Calculated properties

At the DFT (r2SCAN) level, NiSi2 in Fm-3m (fluorite-type structure, in tension along [110], other stresses relaxed) shows a tensile stress (true) at 1% extension of 1.63 GPa, a tensile stress (true) at 2.5% extension of 3.67 GPa, a tensile stress (true) at 5% extension of 6.66 GPa, a tensile stress (true) at 7.5% extension of 9.55 GPa, a tensile stress (true) at 10% extension of 13.0 GPa and a tensile stress (true) at 12.5% extension of 16.2 GPa.